Simulation summary

Compound & Case & Method & Remark & Result \\
\hline
amorphous mixed oxide of indium, gallium and zinc in the atomic proportions 2:1:2 & O atom (neighbours In at 2.08 Å (which has 5 O), In at 2.11 Å (5 O), In at 2.11 Å (6 O)), undefected host, quenched structure no. 2, broadening width 1 eV, energies corrected to reproduce the experimental peak in ZnO & r2SCAN with half a core hole & not checked against measurements; a learned potential made the glass & O K-edge σ$_{abs}$ at peak 1 of 3 1.11 Mb; absolute height of the 2nd of 3 peaks in the oxygen K-edge absorption spectrum 0.74 Mb; O K-edge absorption cross section at the 3rd of 3 peaks 0.93 Mb \\
amorphous In2O3 & O atom (neighbours In at 2.10 Å (which has 5 O), In at 2.12 Å (5 O), In at 2.30 Å (6 O), In at 2.30 Å (6 O)), defect-free, quenched sample 4, 1 eV broadening, energy scale calibrated to ZnO's measured peak & LAK with a full core hole on r2SCAN geometries & not checked against measurements; a learned potential made the glass & O K-edge σ$_{abs}$ at peak 1 of 3 1.17 Mb; absolute height of the 2nd of 3 peaks in the oxygen K-edge absorption spectrum 0.70 Mb; O K-edge absorption cross section at the 3rd of 3 peaks 0.38 Mb \\
amorphous InGaZnO4 of low density (5.24 g/cm³) & O atom (of a hydroxyl; neighbours Ga at 1.89 Å (which has 4 O), Zn at 2.02 Å (4 O); H at 0.973 Å; 0.97 Å from the defect) at interstitial H (charge +1; as a hydroxyl; nearest metals Ga at 2.4 Å, Zn at 2.5 Å, Ga at 2.7 Å, Ga at 3.4 Å and Zn at 3.5 Å), 1 eV broadening, energy scale calibrated to ZnO's measured peak & LAK with a full core hole on r2SCAN geometries & not checked against measurements; a learned potential made the glass & O K-edge σ$_{abs}$ at peak 1 of 3 1.24 Mb; absolute height of the 2nd of 3 peaks in the oxygen K-edge absorption spectrum 1.20 Mb; O K-edge absorption cross section at the 3rd of 3 peaks 0.43 Mb \\
amorphous mixed oxide of indium, gallium and zinc in the atomic proportions 3:1:2 & O atom (neighbours Zn at 1.97 Å (which has 3 O), Zn at 2.00 Å (4 O), Zn at 2.09 Å (4 O), In at 2.10 Å (5 O); 2.43 Å from the defect) at an O vacancy (charge 0; the missing O was bonded to 2 In and 2 Zn; nearest metals Zn at 1.7 Å, In at 2.0 Å, Zn at 2.3 Å, In at 2.5 Å and In at 3.2 Å), broadening width 1 eV, energies corrected to reproduce the experimental peak in ZnO & r2SCAN with half a core hole & not checked against measurements; a learned potential made the glass; it may ionize in a larger cell & O K-edge σ$_{abs}$ at peak 1 of 3 0.98 Mb; absolute height of the 2nd of 3 peaks in the oxygen K-edge absorption spectrum 0.69 Mb; O K-edge absorption cross section at the 3rd of 3 peaks 0.59 Mb \\
amorphous mixed oxide of indium, gallium and zinc in the atomic proportions 1:1:4 & O atom (neighbours Ga at 1.84 Å (which has 3 O), Zn at 1.96 Å (4 O), In at 2.07 Å (6 O); 3.0 Å from the defect) at an O vacancy (charge 0; the missing O was bonded to 1 Ga and 2 Zn; nearest metals Zn at 1.5 Å, Ga at 1.6 Å, Zn at 1.8 Å, Zn at 3.4 Å and In at 3.6 Å), broadening width 1 eV, energies corrected to reproduce the experimental peak in ZnO & LAK with a full core hole on r2SCAN geometries & not checked against measurements; a learned potential made the glass & O K-edge σ$_{abs}$ at peak 1 of 3 0.73 Mb; absolute height of the 2nd of 3 peaks in the oxygen K-edge absorption spectrum 0.84 Mb; O K-edge absorption cross section at the 3rd of 3 peaks 0.44 Mb \\
amorphous In-Ga oxide (In:Ga = 3:1) & O atom (neighbours In at 2.09 Å (which has 5 O), In at 2.15 Å (6 O), Ga at 2.16 Å (5 O), In at 2.38 Å (6 O)), defect-free, quenched sample 4, 1 eV broadening, energy scale calibrated to ZnO's measured peak & LAK with a full core hole on r2SCAN geometries & not checked against measurements; a learned potential made the glass & O K-edge σ$_{abs}$ at peak 1 of 2 1.11 Mb; absolute height of the 2nd of 2 peaks in the oxygen K-edge absorption spectrum 0.66 Mb \\
amorphous mixed oxide of indium, gallium and zinc in the atomic proportions 4:1:1 & O atom (neighbours In at 2.06 Å (which has 5 O), In at 2.07 Å (6 O), In at 2.12 Å (5 O), Zn at 2.48 Å (5 O)), undefected host, quenched structure no. 4, broadening width 1 eV, energies corrected to reproduce the experimental peak in ZnO & LAK with a full core hole on r2SCAN geometries & not checked against measurements; a learned potential made the glass & O K-edge σ$_{abs}$ at peak 1 of 3 0.96 Mb; absolute height of the 2nd of 3 peaks in the oxygen K-edge absorption spectrum 0.76 Mb; O K-edge absorption cross section at the 3rd of 3 peaks 0.62 Mb \\
amorphous mixed oxide of indium, gallium and zinc in the atomic proportions 1:2:1 & O atom (neighbours Ga at 1.79 Å (which has 4 O), In at 2.10 Å (5 O), In at 2.20 Å (6 O)), undefected host, quenched structure no. 1, broadening width 1 eV, energies corrected to reproduce the experimental peak in ZnO & r2SCAN with a full core hole & not checked against measurements; a learned potential made the glass & O K-edge σ$_{abs}$ at peak 1 of 2 0.78 Mb; absolute height of the 2nd of 2 peaks in the oxygen K-edge absorption spectrum 0.74 Mb \\